At the DFT (r2SCAN) level, hexagonal HfNiAl (P6̄2m, No. 189) shows a reflectance (450 nm) of 54 %, a reflectance (550 nm) of 57 %, a reflectance (633 nm) of 56 % and a reflectance (650 nm) of 56 %.